formula & symmetry & system & method & theoretical energy gap [eV] \\
\hline
MgIn2P2 & P63/mmc & (10-10) surface, 6.8 Å film & r2SCAN & 0.00 \\
Sn$_2$Sc$_6$N & Fm$\bar{3}$m & (111) surface plane, 5.1 Å film & PBEsol & 0.00 \\
Cd$_2$MgSe$_2$Te & P3m1 & (11$\bar{2}$0) surface plane, 6.6 Å film & HSE06 & 2.59 \\
Pd$_4$PtLa & Cmmm & - & PBEsol & 0.00 \\